- orthorhombic PtNiTa in Ama2, No. 40: r2SCAN meta-GGA shear modulus 81 GPa, Young's modulus 219 GPa
- monoclinic Ti4Li7O12 in P2/m, No. 10: r2SCAN+U shear modulus 57 GPa, Young's modulus 144 GPa
- triclinic Hf3CeO8 in P1, No. 1: r2SCAN meta-GGA shear modulus 97 GPa, Young's modulus 251 GPa
- HfZrO2Se2 in P21: r2SCAN meta-GGA shear modulus 58 GPa, Young's modulus 152 GPa
- rhombohedral Hf8CsN10 in R3m, No. 160: r2SCAN+rVV10 shear modulus 55 GPa, Young's modulus 144 GPa
- GeSiB5 in C2: GGA-PBEsol shear modulus 133 GPa, Young's modulus 311 GPa
- hexagonal Nb2TiYS6 in P6322, No. 182: r2SCAN meta-GGA shear modulus 54 GPa, Young's modulus 133 GPa
- rhombohedral HfThN2 in R-3m, No. 166: r2SCAN meta-GGA shear modulus 144 GPa, Young's modulus 353 GPa